DFT results

Within r2SCAN ΔSCF on r2SCAN+rVV10 geometries, an S atom (in F3S, which has no bond to the surface; bonded to 3 F) of reacted SF6 (split into F3S (with no bond to the surface) and 3 × F (on Ru)) on (2×2)-O/Ru(0001) (0.25 ML, hcp hollow) (areal coverage of 0.99 per square nanometer) (remark: not checked against measurements; other products may be lower) is found to have an initial-state contribution to ΔCEBE(S 2p3/2) w.r.t. S bonded to 6 F in an isolated SF6 molecule, with the work function φ of the adsorbate-free slab added of -3.08 eV.
The reaction N-H* + Hf(NO3)4 → N-Hf(NO3)3* + HNO3 on NH2/NH-terminated amorphous Si3N4 (4.3 NH2/nm², 4.3 NH/nm²) (1.16 nm² periodic slab model) was studied in optB88-vdW//r2SCAN+rVV10 (remark: not checked against measurements; its edge-sharing tetrahedra may be unusually reactive; one patch of a glass that a learned potential made; the slab has a lower form), where its final-state energy with products adsorbed, relative to reactants at infinite separation equals -0.91 eV, its ΔE_rxn (separated reactants → separated products) equals -0.39 eV and its desorption energy E_des of the gas-phase product equals 0.52 eV.
a free-standing ZrO2 slab (parent phase: polar orthorhombic Pca21, orientation: (001), cation layers: 6) (polar axis c, each side gains 2 NH3 for every 27 Å² cell, face names follow the film's polarization when cut) was studied in HSE06 on r2SCAN+rVV10 geometries (remark: not checked against measurements), where its bulk energy difference ΔE, parent phase minus monoclinic (P21/c) phase equals 62.7 meV per cation.
gaseous InMe(OH2)⁺ (doublet, cation of: aqua(methyl)indium) was studied in ωB97X-D3(BJ), where its zero-point energy equals 1.595 eV, its lowest harmonic vibrational frequency equals 64 cm-1 and its highest harmonic frequency equals 3886 cm-1.
TiO2:Pb (rutile, 1 Pb_Ti + 1 V_O in 12 f.u.) (stress-free Pm cell, most stable ordering found, in the frame of the ideal rutile cell with a ≤ b) was studied in LDA (remark: the same calculation in r2SCAN+rVV10 missed its lab check; the rutile cell is partly reconstructed; the rutile cell can't hold a distortion that may lower it; the cell is polar, so this may be a frozen ferroelectric's response; undoped rutile TiO2 comes out much too soft), where its soft-mode frequency ωs in the a direction equals 77 cm-1, its soft-mode frequency along the b axis equals 77 cm-1, its soft-mode frequency along the c axis equals 48 cm-1, its relative weight of the soft mode in the phonon part of the permittivity (E ∥ a) equals 0.13, its Δε_soft/ε_ion along b equals 0.13 and its soft-mode share of the c-axis lattice permittivity equals 0.32.
wurtzite Zn0.67Mg0.33O with Na on 4.17% of the cation sites and compensating vacancies on 2.08% of the O sites (stress-free, one quasi-random Zn30Mg16Na2O47 cell) was studied in HSE06 (remark: the same calculation in r2SCAN+rVV10 missed its lab check), where its high-frequency relative permittivity ε∞ perpendicular to c equals 3.27 and its out-of-plane optical dielectric constant (parallel to c) equals 3.33.
a slab model of the monoclinic Hf0.5Zr0.5O2 (-111) surface (P21/c, free-standing, 2 cation layers) (bare, with alternating planes of hafnium and zirconium) was studied in r2SCAN+rVV10 (remark: not checked against measurements), where its surface stress component parallel to the 6.73 Å lattice vector (positive = tensile) equals 3.70 N/m, its surface stress component perpendicular to the 6.73 Å axis (positive in tension) equals 2.45 N/m and its unsigned shear surface stress along the cell's 6.73 Å side equals 0.02 N/m.
Within HSE06 on r2SCAN geometries (VASP), the Pb_Si substitutional defect at a (0001) double Shockley SF (DSSF) with (6,2) stacking in hexagonal silicon carbide (space group P63mc) (4H polytype, Zhdanov notation read toward the Si face, charge state 0, relative to the same defect at the bulk h site) (remark: not checked against measurements) is found to have a relative energy of the site in a cubic-stacked layer 0.9 Å from the fault centre towards the anion-terminated face of 0.043 eV and a relative energy of the site with local cubic stacking 1.6 Å from the fault midplane on the cation-face side of 0.042 eV.
a supported Sb_6 cluster on bare c-TaN(100) with a distorted substrate (lowest-energy structure found, unreacted with the surface) was studied in PBEsol (remark: the same calculation in r2SCAN+rVV10 missed its lab check; a larger cell may hold a lower, longer shape; a soft, vacancy-free slab, unlike the real crystal), where its E_(N−1) + E1 − EN (adsorbed clusters and isolated adatom) equals 0.56 eV.
O_i defect in amorphous In-Ga-Zn oxide, cation ratio In:Ga:Zn = 5:1:3 (site forming a peroxide in charge state 0, one O bonded to Zn (2.03 Å) and two In (2.18 and 2.65 Å), the other to two In (2.10 and 2.16 Å)) was studied in r2SCAN (remark: a learned potential made the glass; not checked against measurements, and a related check on crystals missed; a single hole may be bound too weakly; one site in one model), where its correlation energy U including structural relaxation equals 0.08 eV.
Within transition-state theory on PBE0-D3(BJ), the gas-phase reaction Co(dmap)3 + H2O → Co(OH)(dmap)2 + Hdmap (dmap: 1-dimethylamino-2-propoxo) (remark: not checked against measurements; a ground state's spin is unsure; the barrier from the reactants' complex may be much higher) is found to have a log10 of the pseudo-first-order rate constant in s⁻¹ at 100 Pa of co-reactant and 200 °C of 0.6, a log10 of the pseudo-first-order rate constant in s⁻¹ at 100 Pa of co-reactant and 300 °C of 0.8 and a log10 of the pseudo-first-order rate constant in s⁻¹ at 100 Pa of co-reactant and 400 °C of 1.0.
the gas-phase reaction HCl + Si(NH2)(OSiH3)3 → NH3 + SiCl(OSiH3)3 (second reactant: a molecular model of an amino group on oxide; surface modeled: silicon oxynitride) was studied in ωB97M-V//ωB97X-D3(BJ), where its κ_Eck at 100 °C for the highest-lying TS equals 1, its κ_Eck at 200 °C for the highest-lying TS equals 1, its κ_Eck at 300 °C for the highest-lying TS equals 1 and its κ_Eck at 400 °C for the highest-lying TS equals 1.
OH* on Al/Ir-terminated IrAl(110) (periodic surface cell of 1.02 square nanometres) was studied in r2SCAN+rVV10//rev-vdW-DF2 (remark: not checked against measurements; the surface itself rearranges; lies above a mixture of thinner and denser layers in rev-vdW-DF2), where its average formation energy per adsorbed species at 9.8 per square nanometre, relative to H2O and H2 in the gas phase equals -0.70 eV.
Within DD-RSH-CAM, aluminum on the silicon site (Al_Si) in tetragonal zirconium silicate (space group I41/amd) is found to have a minimum Al–O interatomic distance in charge state +1 of 1.66 Å, a distance of the Al atom from the lattice site, charge +1 of 0.42 Å, a minimum Al–O interatomic distance in charge state 0 of 1.70 Å, a distance of the Al atom from the lattice site, charge 0 of 0.19 Å, a minimum Al–O interatomic distance in charge state -1 of 1.73 Å and a distance of the Al atom from the lattice site, charge -1 of 0.00 Å.
Within r2SCAN, Co at the Σ9 (114)[1-10] symmetric tilt grain boundary in fcc Rh (one solute atom per 1.23 nm²) (remark: only its sign was checked against measurements; the host has moments that may be an artifact; the fracture surfaces are metastable) is found to have a change in ideal work of separation per segregant atom, Rice-Wang thermodynamic model, segregant remaining at its as-fractured site (negative if embrittling) of -0.01 eV and an areal change in separation energy caused by the solute, with no solute rearrangement to other sites on the fracture surface of 0.00 J m-2.
Within scalar-relativistic Hartree-Fock, a free pair of neutral zirconium and cadmium atoms (pair energy minus the sum of the isolated-atom energies, lowest state found) (remark: not checked against measurements) is found to have an interaction energy at a separation of 0.3 Å of 11286.1 eV, an interaction energy at a separation of 0.35 Å of 7757.9 eV, an interaction energy at a separation of 0.4 Å of 5385.4 eV, an interaction energy at a separation of 0.45 Å of 3812.2 eV, an interaction energy at a separation of 0.5 Å of 2790.8 eV and an interaction energy at a separation of 0.6 Å of 1606.3 eV.
Within PBEsol, tetragonal Zr2PdH2 (space group I4/mmm) (relaxed using the r2SCAN functional) is found to have a ρ₀λ product along a (constant mean free path approximation) of 9.17 ×10⁻¹⁶ Ω m², a product of bulk resistivity and electron mean free path for current along c, with constant mean free path of 9.34 ×10⁻¹⁶ Ω m² and a resistivity times electron mean free path (same λ for all states, from the directional mean of the conductivity) of 9.22 ×10⁻¹⁶ Ω m².
An O atom (bonded to 3 In and 1 Zn; to 2 In and 1 Zn without the defect; 3.45 Å from the defect) at interstitial H (charge -1; as a hydroxyl; nearest metals In at 2.6 Å, Zn at 2.6 Å, In at 2.6 Å, In at 2.6 Å and Zn at 2.7 Å) in amorphous mixed oxide of indium, gallium and zinc in the atomic proportions 2:1:1 was studied in r2SCAN (remark: not checked against measurements; a learned potential made the glass; it may ionize in a larger cell; metals trap two of the electrons, and in HSE06 such forms are almost never as stable as charge +1; without the cell's charged background, about 0.2 eV higher per unit of positive charge; with the core hole its sign may differ), where its initial-state ΔBE(O 1s) vs. the O mean in the defect-free film equals 0.05 eV and its initial-state chemical shift of the O 1s XPS binding energy from the same atom's defect-free value equals 0.07 eV.
gaseous BClBr⁻ (anion of: bromochloroboron) was studied in ωB97M-V//ωB97X-D3(BJ), where its spin multiplicity of the ground state equals 1.
Within LDA, Gd-substituted GaN in the layered hexagonal phase, kept flat, with Gd at 8.33% cation-site occupancy (in-plane cell vectors of the wurtzite phase's (0001) plane scaled by -3% biaxial strain, one special quasi-random Ga44Gd4N48 cell) (remark: not checked against measurements) is found to have a cell length a of 3.113 Å and a c-axis lattice parameter of 5.986 Å.
vacant O site in amorphous In–Ga–Zn oxide (In:Ga:Zn = 1:1:4) (model 1 (156 atoms/cell)) was studied in HSE06 (remark: a learned potential made the glass; not checked against measurements; the RPA puts such levels lower in energy), where its E_CBM − ε(+2/0), each charge state in its own ground-state site equals -0.04 eV.
Within ωB97X-D3(BJ), gaseous SiCl3(OPh)⁻ (doublet, anion of: trichloro(phenoxy)silane) is found to have a highest Hirshfeld spin population among the chlorine atoms of 0.19 and a Hirshfeld spin population on the phenoxo ligand of 0.03.
a free pair of neutral vanadium and iridium atoms (lowest electronic state found, head-on collision, vs. center-of-mass energy) was studied in scalar-relativistic LDA (remark: not checked against measurements), where its distance of closest approach at 300 eV equals 0.845 Å, its distance of closest approach at 1000 eV equals 0.635 Å and its distance of closest approach at 3000 eV equals 0.456 Å.
adsorbed Cl2 on a bare α-Al2O3 (0001) surface (molecularly adsorbed at 0.73 per nm²) was studied in rev-vdW-DF2//r2SCAN+rVV10 (remark: not checked against measurements; at best metastable, as a reacted form is lower in r2SCAN+rVV10), where its electronic adsorption energy ΔE_ads, exothermic negative equals -0.64 eV.
Within HSE06, wurtzite Al0.75Sc0.25N containing 12.5 at.% lanthanum relative to total cations (fully relaxed Al30Sc12La6N48 supercell, one special quasi-random structure) is found to have a clamped static relative permittivity perpendicular to the c axis of 11.40 and a static dielectric constant along c at fixed strain of 15.29.
Within LDA, Ca-alloyed SrTiO3 perovskite with 4 Ca on the Sr sublattice per 8 formula units (one quasi-random cell, (001) film clamped to the lattice of LaNiO3, space group Pm, pseudocubic axes a ≤ b) (remark: not checked against measurements; the perovskite cell's tilts and polarity may come from its cation order; for one orientation of the dopants) is found to have a mean interoctahedral B–X–B bond angle of 159.5 ° and a greatest deviation of any interaxial angle from 90° of 0.1 °.
tetragonal LuNi2Si2 (space group I4/mmm) was studied in r2SCAN (remark: not checked against measurements), where its Lu s contribution to the projected density of states at the Fermi level equals 1 %, its Lu-d fraction of the projected DOS at the Fermi energy equals 22 %, its Ni s contribution to the projected density of states at the Fermi level equals 1 %, its Ni p-state weight in the summed PDOS at EF equals 2 %, its Ni-d fraction of the projected DOS at the Fermi energy equals 48 % and its Si s contribution to the projected density of states at the Fermi level equals 2 %.
AsH3 adsorbed on bare Mo(110) (coverage 0.89 per nm², reacted: split into As (on Mo) and 3 × H (on Mo), 3 As-H bonds opened) was studied in RPBE (remark: the same calculation in r2SCAN+rVV10 missed its lab check; other products may be lower), where its adsorption energy with surface reaction, referenced to the gas-phase molecule (exothermic negative) equals -4.18 eV.
the transition state of the gas-phase addition MoO2F2 + Si2H6 → MoO(SiH3O)(SiH3)F2 (singlet path) was studied in ωB97X-D3(BJ), where its absolute frequency of the imaginary mode equals 255 cm-1, its length of the additional Mo-Si bond between the two reactants equals 2.84 Å, its Mo-Si Mayer bond order (extra bond between the reactants) equals 0.31 and its Hirshfeld fragment charge (first reactant) equals -0.11 e.
The etch step *Hf + *OH + HBr(g) → *Hf-Br + H2O(g) (HBr turning OH into H2O) on amorphous HfO2 with an OH coverage of 6.7 nm⁻² (in-plane supercell area: 1.19 nm2) was studied in rev-vdW-DF2//r2SCAN+rVV10 (remark: not checked against measurements; no saddle was found; one patch of a glass that a learned potential made; the barrier from the intact adsorbed state is unknown), where its overall barrier height with desorption, max(Ej − Ei) for state j after state i equals 0.53 eV.
The nearest metal to an H on metal at an O vacancy holding one H (charge -1; with two electrons trapped on metals) in amorphous mixed oxide of indium, gallium and zinc in the atomic proportions 1:3:6 was studied in r2SCAN (remark: such values missed their lab check; a learned potential made the glass; some sites may ionize in a larger cell; most sites are probably less stable than at charge +1), where its ⁷¹Ga QCC magnitude (C_Q), avg. of 6 sites where the metal is Ga equals 23.5 MHz, its smallest magnitude of the ⁷¹Ga quadrupole coupling constant C_Q over 6 sites where the metal is Ga equals 17.9 MHz, its ⁷¹Ga nuclear quadrupole coupling constant C_Q (largest absolute value, 6 sites with Ga in that position) equals 28.3 MHz and its std. dev. (1σ) of abs(C_Q) for ⁷¹Ga over 6 sites where the atom is Ga equals 4.1 MHz.
A Hf atom (bonded to 6 O at 1.95 to 2.43 Å; 2.0 Å from the defect's centre; 2.2 Å into the amorphous HfO2 from the interface) at an O dangling bond (backed by two Hf) (charge -1; 1.2 Å into the amorphous HfO2 from the interface) in a stack of HfO2 (amorphous) on WS2 (monolayer) was studied in HSE06 ΔSCF on HSE06+D3(BJ) geometries (remark: atoms' shifts narrowly missed their lab check; one small model of the interface; the frozen core made Hf's shifts 21% too large in test molecules), where its ΔEB(Hf 4f) relative to the same atom in the defect-free system equals -0.59 eV.